DFT results

PET-OMAD-S (machine-learned potential) predicts that GeSi2 (Imm2, #44) (at 1 GPa) has an average volume per atom of 20.5 A^3/atom.

DFT-r2SCAN gives ZrCrN2 (P4/mmm, #123) an average volume per atom of 10.9 A^3/atom.

DFT-PBE predicts that Mg2MoN2F (P-6m2, #187) has an average volume per atom of 11.6 A^3/atom.

r2SCAN+D4 predicts that CdI2-type MgBr2 has an average volume per atom of 26.8 A^3/atom.

DFT-PBEsol gives MgVAsO6 (Cm) (at 1.5 GPa) an average volume per atom of 10.7 A^3/atom.

MACE-MPA-0 (machine-learned potential) predicts that B20 RuSi (-0.75% biaxial strain in the (001) plane) has an average volume per atom of 13.1 A^3/atom.

PBE+U predicts that NaGdVO4 (Pbcm) has an average volume per atom of 12.8 A^3/atom.

PET-MAD-S 1.6 (machine-learned potential) predicts that W4MoN5 (Cm, #8) (+1% uniaxial strain along [100]) has an average volume per atom of 10.1 A^3/atom.